Calculated properties

ωB97M-V//ωB97X-D3(BJ) run on gas-phase reaction Hf(SiH3)Cl3⁻ → HfCl3⁻ + SiH3 (remark: not checked against measurements) finished: dissociation energy at 0 K = 2.72 eV
ωB97M-V//ωB97X-D3(BJ) run on gas-phase dissociation GeCl2(py)⁻ → GeCl2⁻ + pyridine, py: pyridine (remark: not checked against measurements) finished: dissociation energy at 0 K = 0.61 eV
ωB97M-V//ωB97X-D3(BJ) run on the gas-phase dissociation Si2H3⁺ → SiH2Si⁺ + H, parent molecule: disilenyl radical (remark: not checked against measurements) finished: dissociation energy at 0 K = 3.14 eV
ωB97M-V//ωB97X-D3(BJ) run on gas-phase fragmentation of the TeH(SiH3)⁻ anion to Te(SiH3)⁻ and atomic hydrogen (remark: not checked against measurements) finished: dissociation energy at 0 K = 0.42 eV
ωB97M-V//ωB97X-D3(BJ) run on the gas-phase dissociation InMe(NiPr2)⁻ → In(NiPr2)⁻ + CH3 (remark: not checked against measurements) finished: dissociation energy at 0 K = 2.32 eV
ωB97M-V//ωB97X-D3(BJ) run on gas-phase dissociation Mo(EtCp)2H2⁺ → Mo(EtCp)2H⁺ + H (remark: not checked against measurements; a ground state's spin is unsure) finished: dissociation energy at 0 K = 2.63 eV
ωB97M-V//ωB97X-D3(BJ) run on gas-phase dissociation Sn(NHMe)4⁻ → Sn(NHMe)3⁻ + NHMe (remark: not checked against measurements) finished: dissociation energy at 0 K = 0.80 eV
ωB97M-V//ωB97X-D3(BJ) run on gas-phase dissociation Ru(allyl)(CO)3⁻ → Ru(allyl)(CO)2⁻ + CO (remark: not checked against measurements) finished: dissociation energy at 0 K = 1.36 eV
ωB97M-V//ωB97X-D3(BJ) run on gas-phase dissociation ZrCl(OMe)⁺ → Zr(OMe) + Cl⁺ (remark: not checked against measurements) finished: dissociation energy at 0 K = 11.66 eV
ωB97M-V//ωB97X-D3(BJ) run on the gas-phase dissociation Sn(NCO)4⁻ → Sn(NCO)3⁻ + NCO (remark: not checked against measurements) finished: dissociation energy at 0 K = 1.73 eV
ωB97M-V//ωB97X-D3(BJ) run on gas-phase fragmentation of the SiHFBrI⁻ anion to SiFBrI⁻ and atomic hydrogen (remark: not checked against measurements) finished: dissociation energy at 0 K = 1.58 eV
ωB97M-V//ωB97X-D3(BJ) run on gas-phase dissociation Ru(CO)4(NCMe)⁺ → Ru(CO)4 + MeCN⁺, NCMe: acetonitrile (remark: not checked against measurements) finished: dissociation energy at 0 K = 6.28 eV
ωB97M-V//ωB97X-D3(BJ) run on the gas-phase dissociation Ti(SH)4⁻ → Ti(SH)3 + SH⁻ (remark: not checked against measurements; unsure, as CCSD(T) disagrees) finished: dissociation energy at 0 K = 3.26 eV
ωB97M-V//ωB97X-D3(BJ) run on the gas-phase dissociation MoI5⁻ → MoI4 + I⁻ (remark: not checked against measurements; unsure, as CCSD(T) disagrees) finished: dissociation energy at 0 K = 1.88 eV
ωB97M-V//ωB97X-D3(BJ) run on gas-phase dissociation n-C3F7I⁺ → CF2ICF2 + CF3⁺, parent molecule: heptafluoro-1-iodopropane (remark: not checked against measurements) finished: dissociation energy at 0 K = 2.79 eV
ωB97M-V//ωB97X-D3(BJ) run on gas-phase dissociation TiCl4(PMe3)⁺ → TiCl4⁺ + PMe3 (remark: not checked against measurements) finished: dissociation energy at 0 K = 3.86 eV
ωB97M-V//ωB97X-D3(BJ) run on gas-phase dissociation SnMe3(NH2)⁺ → SnMe3⁺ + NH2 (remark: not checked against measurements) finished: dissociation energy at 0 K = 1.44 eV
ωB97M-V//ωB97X-D3(BJ) run on Al(GeH3)Cl2⁻(g) → Al(GeH3)Cl(g) + Cl⁻(g) (remark: not checked against measurements) finished: dissociation energy at 0 K = 2.62 eV
ωB97M-V//ωB97X-D3(BJ) run on CH2ClCH2Cl⁻(g, loosely bound complex) → CH2ClCHCl(g) + H⁻(g), parent molecule: 1,2-dichloroethane (remark: not checked against measurements) finished: dissociation energy at 0 K = 3.86 eV
ωB97M-V//ωB97X-D3(BJ) run on gas-phase dissociation SiH2MeCl⁺ → SiH2Me + Cl⁺ (remark: not checked against measurements) finished: dissociation energy at 0 K = 7.40 eV
ωB97M-V//ωB97X-D3(BJ) run on dissociation of B(SH)2⁺ into B(SH) and SH⁺ in the gas phase (remark: not checked against measurements) finished: dissociation energy at 0 K = 6.92 eV
ωB97M-V//ωB97X-D3(BJ) run on the gas-phase dissociation CF3CF2CHF2⁺ → CHF2CFCF3⁺ + F, parent molecule: 1,1,1,2,2,3,3-heptafluoropropane (remark: not checked against measurements) finished: dissociation energy at 0 K = 2.90 eV
ωB97M-V//ωB97X-D3(BJ) run on gas-phase dissociation SiMe2Ph⁻ → SiMe2 + Ph⁻ (remark: not checked against measurements) finished: dissociation energy at 0 K = 3.16 eV
ωB97M-V//ωB97X-D3(BJ) run on gas-phase fragmentation of the RuH2(CO)⁻ anion to RuH(CO)⁻ and atomic hydrogen (remark: not checked against measurements; a ground state's spin is unsure) finished: dissociation energy at 0 K = 2.85 eV